First-principles data

compound	symmetry	system	functional	result
LaCuO$_{3}$	R$\bar{3}$c	ε = +2% along [11$\bar{2}$0], all other strain components zero	LAK	density of states N(E) averaged over approximately E$_{F}$ ± 0.2 eV 0.254 states/eV per atom
Gd$_{2}$Zn$_{2}$In	P4/mbm	-	HSE12s	mean atomic volume 23.9 Å^3/atom